Simulation summary

MnCoNi<sub>6</sub> (No. 123), -3% uniaxial strain along [110], other dimensions held by DFT (PBEsol) => mean distance to the nearest neighbour 2.391 Å, shortest distance from Mn to its first shell of neighbours 2.391 Å, longest distance from Mn to its first shell of neighbours 2.478 Å
lanthanum tritelluride, sheet, -0.5% biaxial strain in its plane by DFT (PBE) => mean distance to the nearest neighbour 3.187 Å, height between the outermost atoms 9.616 Å, shortest distance from La to its first shell of neighbours 3.258 Å, longest distance from La to its first shell of neighbours 3.436 Å
Ag<sub>5</sub>CuSn<sub>2</sub> (No. 25), +6.75% shear strain between [010] and [100] by DFT (PBE) => mean distance to the nearest neighbour 2.879 Å, shortest distance from Ag to its first shell of neighbours 2.838 Å, longest distance from Ag to its first shell of neighbours 3.090 Å
InGaTe<sub>2</sub> (No. 140), +3.6% biaxial strain in the (001) plane, other dimensions held by DFT (PBEsol) => mean distance to the nearest neighbour 2.834 Å, shortest distance from Te to its first shell of neighbours 2.665 Å, longest distance from Te to its first shell of neighbours 2.665 Å
PdCoSi<sub>4</sub> (No. 123), +2.25% biaxial strain in the (001) plane, other dimensions held by DFT (PBEsol) => mean distance to the nearest neighbour 2.373 Å, shortest distance from Co to its first shell of neighbours 2.346 Å, longest distance from Co to its first shell of neighbours 2.346 Å
Sn<sub>4</sub>SSe<sub>7</sub> (No. 5), on the lattice of Ge4SSe7 by r2SCAN meta-GGA => mean distance to the nearest neighbour 2.490 Å, mean distance from the Sn site to its 4 nearest neighbours 2.505 Å
BiSbSe<sub>3</sub>, sheet, +1.5% biaxial strain in its plane by DFT (PBEsol) => mean distance to the nearest neighbour 2.860 Å, height between the outermost atoms 6.808 Å, shortest distance from Bi to its first shell of neighbours 2.849 Å, longest distance from Bi to its first shell of neighbours 3.059 Å
GeTi3C3Sn (P3m1), on the lattice of GeNb3C3Sn by rVV10 => mean distance to the nearest neighbour 2.166 Å, mean distance from the Ti site to its first shell of neighbours 2.047 Å
ScAlN2 (P3m1), on the lattice of ScGaN2 by DFT (PBEsol) => mean distance to the nearest neighbour 1.964 Å, mean distance from the Al site to its 4 nearest neighbours 1.980 Å
MnFeF<sub>4</sub>, sheet by DFT (PBEsol) => mean distance to the nearest neighbour 2.082 Å, height between the outermost atoms 1.977 Å, lattice constant a 3.187 Å, lattice constant b 5.612 Å, mean distance from the F site to its 3 nearest neighbours 2.099 Å
rutile germanium dioxide, -3.6% uniaxial strain along [001], other dimensions held by DFT (PBEsol) => mean distance to the nearest neighbour 1.850 Å, shortest distance from O to its first shell of neighbours 1.850 Å, longest distance from O to its first shell of neighbours 1.911 Å
LaMn<sub>2</sub>Li<sub>3</sub> (No. 191), +2.4% uniaxial strain along [1-100], other dimensions held by DFT (PBEsol) => mean distance to the nearest neighbour 2.754 Å, shortest distance from La to its first shell of neighbours 3.021 Å, longest distance from La to its first shell of neighbours 3.021 Å
alumina (No. 148), +1.6% biaxial strain in the (0001) plane, other dimensions held by DFT (PBEsol) => mean distance to the nearest neighbour 1.883 Å, shortest distance from O to its first shell of neighbours 1.867 Å, longest distance from O to its first shell of neighbours 2.030 Å
Ga2 Ni2 Sc1 Ta1 (No. 26), with the lattice vectors of ScTaPt2Ga2 by r2SCAN meta-GGA => mean distance to the nearest neighbour 2.537 Å, mean distance from the Ni site to its first shell of neighbours 2.800 Å
W2Ti2STe7, sheet by rev-vdW-DF2 => mean distance to the nearest neighbour 2.664 Å, height between the outermost atoms 10.65 Å, lattice constant a 3.370 Å, lattice constant b 6.537 Å, mean distance from the Ti site to its first shell of neighbours 2.748 Å
MnFe<sub>6</sub>Pt (No. 123), +1% uniaxial strain along [110], other dimensions held by DFT (PBEsol) => mean distance to the nearest neighbour 2.465 Å, shortest distance from Mn to its first shell of neighbours 2.530 Å, longest distance from Mn to its first shell of neighbours 2.530 Å
Cd2HgF6 (P-3m1), +3% biaxial strain in the (0001) plane, other dimensions held by r2SCAN meta-GGA => mean distance to the nearest neighbour 2.362 Å, shortest distance from Cd to its first shell of neighbours 2.327 Å, longest distance from Cd to its first shell of neighbours 2.416 Å
HfZr<sub>3</sub>CN<sub>3</sub> (No. 38), -3.6% uniaxial strain along [001], other dimensions held by DFT (PBEsol) => mean distance to the nearest neighbour 2.195 Å, shortest distance from N to its first shell of neighbours 2.179 Å, longest distance from N to its first shell of neighbours 2.313 Å
ZrWB<sub>4</sub> (No. 187), on the lattice of NbWB4 by DFT (PBE) => mean distance to the nearest neighbour 1.946 Å, mean distance from the Zr site to its 10 nearest neighbours 2.454 Å
NbWS<sub>4</sub> (No. 164), -2.25% biaxial strain in the (0001) plane, other dimensions held by PBE+D3(BJ) => mean distance to the nearest neighbour 2.419 Å, shortest distance from Nb to its first shell of neighbours 2.433 Å, longest distance from Nb to its first shell of neighbours 2.435 Å
bismuth oxyselenide (No. 139), +4.5% shear strain between [100] and [001] by DFT (PBE) => mean distance to the nearest neighbour 2.490 Å, shortest distance from Se to its first shell of neighbours 3.222 Å, longest distance from Se to its first shell of neighbours 3.926 Å
InGa2AlO6 (R3), +1% uniaxial strain along [1-100], other dimensions held by r2SCAN meta-GGA => mean distance to the nearest neighbour 1.941 Å, shortest distance from O to its first shell of neighbours 1.912 Å, longest distance from O to its first shell of neighbours 2.281 Å
Cd<sub>4</sub>Se<sub>3</sub>Te (No. 25), on the lattice of Hg4Se3Te by DFT (PBEsol) => mean distance to the nearest neighbour 2.680 Å, mean distance from the Cd site to its 4 nearest neighbours 2.703 Å
HfZr<sub>3</sub>C<sub>2</sub>N<sub>2</sub> (No. 8), -4.5% biaxial strain in the (001) plane, other dimensions held by DFT-LDA => mean distance to the nearest neighbour 2.185 Å, shortest distance from C to its first shell of neighbours 2.175 Å, longest distance from C to its first shell of neighbours 2.271 Å
ZrMoMn<sub>2</sub>Ru<sub>4</sub> (No. 166), +1.5% biaxial strain in the (0001) plane, other dimensions held by DFT (PBEsol) => mean distance to the nearest neighbour 2.602 Å, shortest distance from Mn to its first shell of neighbours 2.588 Å, longest distance from Mn to its first shell of neighbours 3.099 Å
Ag2Cu3Se4 (P-43m), +1.6% biaxial strain in the (001) plane, other dimensions held by DFT (PBEsol) => mean distance to the nearest neighbour 2.512 Å, shortest distance from Se to its first shell of neighbours 2.510 Å, longest distance from Se to its first shell of neighbours 2.514 Å
Ge2Bi2Te, sheet by DFT (PBEsol) => mean distance to the nearest neighbour 2.684 Å, height between the outermost atoms 8.040 Å, lattice constant a 4.087 Å, mean distance from the Bi site to its 3 nearest neighbours 2.725 Å
H<sub>3</sub>Cu<sub>2</sub>O<sub>3</sub>Br (No. 166), on the lattice of H3Cu2O3Cl by r2SCAN meta-GGA => mean distance to the nearest neighbour 1.332 Å, mean distance from the Br site to its 3 nearest neighbours 2.097 Å
HfTa<sub>2</sub>Mo<sub>3</sub>C<sub>6</sub> (No. 6), +3.6% shear strain between [001] and [010] by DFT (PBEsol) => mean distance to the nearest neighbour 2.146 Å, shortest distance from Ta to its first shell of neighbours 2.141 Å, longest distance from Ta to its first shell of neighbours 2.264 Å
RbBe<sub>2</sub>BO<sub>3</sub>F<sub>2</sub> (No. 155), on the lattice of KBe2BO3F2 by DFT (PBEsol) => mean distance to the nearest neighbour 1.595 Å, mean distance from the Rb site to its 6 nearest neighbours 2.765 Å
Te<sub>2</sub>SeO<sub>9</sub> (No. 164), on the lattice of Te2MoO9 by DFT (PBE) => mean distance to the nearest neighbour 1.878 Å, mean distance from the Se site to its 6 nearest neighbours 1.844 Å
tin ditelluride, sheet by r2SCAN meta-GGA => mean distance to the nearest neighbour 2.949 Å, height between the outermost atoms 3.480 Å, lattice constant a 4.123 Å, mean distance from the Te site to its 3 nearest neighbours 2.949 Å